First-principles data

At the r2SCAN level, Ag3Pd2La (space group P6/mmm, No. 191) shows a states at the Fermi level of 0.29 per eV per atom. At the r2SCAN level, CuMnSb2 (space group Amm2, No. 38) shows a states at the Fermi level of 0.45 per eV per atom. According to r2SCAN, Ga4IrRh2Ca (space group R-3m, No. 166) has a states at the Fermi level of 0.42 per eV per atom. At the r2SCAN level, Zn7Au2Zr3 (space group R-3m, No. 166) shows a states at the Fermi level of 0.52 per eV per atom. At the r2SCAN level, RhFe4Zr5 (space group P4/mmm, No. 123) shows a states at the Fermi level of 0.73 per eV per atom. At the r²SCAN+rVV10 level, Sr6Sb2PS (space group P21/c) shows a states at the Fermi level of 0.23 per eV per atom. According to r2SCAN, YRh4B4 (space group P42/n) has a states at the Fermi level of 0.24 per eV per atom. According to r2SCAN, Sr3Au2Ga4 (space group C2/m) has a states at the Fermi level of 0.46 per eV per atom.